formula; symmetry; system; method; remark; result
SnGe2SiO8; Cmm2; -; PBEsol; -; volume 10 Å³/atom
Zn2SSe; P3m1; +3% biaxial strain in the (0001) plane; rVV10; -; computed bandgap 1.1 eV
tin silicide (SnSi2); Cm; uniaxial strain ε = +1.2% along [100]; PET-OMat-S (machine-learned potential); -; volume 25 Å³/atom
titania; -; two-dimensional structure; PBE; doubtful; conduction-band effective mass 2.51 m₀